| Compound | Symmetry | Case | Method | Remark | Result | expt. |
|---|---|---|---|---|---|---|
| TiHS | P-6m2 | - | r²SCAN | - | volume per atom 11 Å³ per atom | - |
| Hg2GeBi4 | R-3m | - | r2SCAN+rVV10 | - | density 9.94 g cm⁻³; energy above the convex hull of competing phases 56 meV/atom; cohesive energy (E_coh) 2.19 eV/atom; DOS(EF) 0.25 per eV per atom | - |
| CrSnS2 | P2/c | - | r²SCAN | - | volume per atom 21 Å³ per atom | - |
| Sr2NiN2 | I4/mmm | - | r²SCAN | - | incompressibility 77 GPa | - |
| ordered MoOBr0.5Cl2.5 | P21 | - | PBEsol+DMFT at 600 K | - | magnetic-ion contribution to the states at the poorer edge of that gap 65 % | - |
| ordered Rb0.5Li0.5FeO2 | P21/c | - | r2SCAN+U | - | calculated VBM–CBM gap 3.4 eV | - |
| K2Na2VMo3O12 | P4mm | - | r²SCAN | - | shear modulus 112 GPa; elastic modulus 280 GPa | - |
| Ti2MnNiGeSi | Pmn21 | double counting: fixed, bands: pbesol, kelvin: 600 | PBEsol+DMFT at 600 K with a fixed double counting, paramagnetic | - | paramagnetic DMFT band gap 0.0 eV; local magnetic moment at long times in dynamical mean-field theory 1.80 μ_B; DMFT instantaneous local magnetic moment 2.57 μ_B | - |
| C15 TiCo2 | - | - | r²SCAN | - | max. atomic moment 1.54 μ_B; saturation magnetization 0.64 T; magnitude of the spin polarization at the Fermi level 18 % | - |
| LiH | F-43m | (211) surface | r2SCAN+rVV10 | - | surface energy per unit area 0.7 J/m² | - |
| Ti3Co5B2 | P4/mbm | - | r²SCAN | - | net spin moment 0.0 μ_B/atom | - |
| Mg3IrO6 | R3 | - | r²SCAN | the magnetic order is undecided | max. atomic moment 1.14 μ_B; saturation magnetization 0.00 T | - |
| YWO4 | Cmmm | - | r2SCAN+U | - | formation energy per atom -2.9 eV/atom | - |
| Li8Mn3Ge4O15 | Cm | - | r2SCAN+U | - | energy gain of the lowest magnetic state found (collinear or noncollinear) over the trial's own order 17.6 meV per magnetic atom; noncollinear stabilization energy with the crystal structure held fixed 15.4 meV per magnetic atom; relative spin angle θ for the closest neighbors that are not collinear 122 deg; energy lowering from the most stable collinear to a non-collinear spin structure 17.6 meV per magnetic atom; noncoplanar energy gain ΔE vs. the lowest collinear or coplanar spin arrangement 0.0 meV per magnetic atom; energy of the FM state above the lowest magnetic order (collinear or noncollinear) 178 meV per magnetic atom | - |
| FrK2As | Fm-3m | (100) surface | PBEsol | - | WF 1.7 eV | - |
| CaMn2Co5 | Cmcm | - | r²SCAN | - | formation energy per atom -0.1 eV/atom | - |
| Rh2As | Fm-3m | (331) surface | r²SCAN | - | surface energy per unit area 1.7 J/m² | - |
| MgCuZn3 | P31 | - | r²SCAN | - | density 6.45 g cm⁻³; energy above the convex hull of competing phases 12 meV/atom; cohesive energy (E_coh) 2.15 eV/atom; DOS(EF) 0.21 per eV per atom | - |
| Li8CaMg7P8 | F-43m | - | r2SCANh | - | formation energy per atom -0.9 eV/atom | - |
| CoPd | Cmcm | (021) face | r²SCAN | - | surface energy per unit area 1.9 J/m² | - |
| BiAuO(SO4) | P21/c | - | r2SCAN+rVV10 | - | density 7.01 g cm⁻³; energy above the convex hull of competing phases 134 meV/atom; cohesive energy (E_coh) 4.09 eV/atom | - |
| CoSn | R-3m | - | r²SCAN | - | formation energy per atom 0.2 eV/atom | CoSn (P6/mmm): formation enthalpy -30.1 kJ/mol (298 K) |
| Y2BO3N | P3m1 | (20-21) face | r²SCAN | may be polar | surface energy per unit area 1.3 J/m² | - |
| V2WO7 | P21 | - | r2SCAN+U+rVV10 | - | calculated VBM–CBM gap 0.4 eV | - |
| CaHf(BH4)6 | Fm-3 | - | r2SCANh | - | calculated VBM–CBM gap 5.5 eV | - |
| Cu2Mg3MnV4O16 | C2/m | - | r2SCAN+U | the magnetic order is undecided | net spin moment 0.1 μ_B/atom | - |
| TaRu27Si26 | Pm-3m | - | r²SCAN | - | shear modulus 126 GPa; elastic modulus 329 GPa | - |
| vanadium oxyphosphate (VO(PO4)) | Ama2 | - | r²SCAN | - | calculated minimum direct band gap 1.77 eV | - |
| LiCo2Rh | P3m1 | - | r²SCAN | - | volume per atom 12 Å³ per atom | - |
| Mg3(BO3)N | R3m | no spin | r2SCAN+rVV10 | - | density 3.12 g cm⁻³; cohesive energy (E_coh) 5.41 eV/atom | - |
| NiPd2Ag2 | R-3m | - | r²SCAN | - | incompressibility 142 GPa | - |
| YNiNbO5 | C2/c | - | r2SCAN+U | - | net spin moment 0.0 μ_B/atom | - |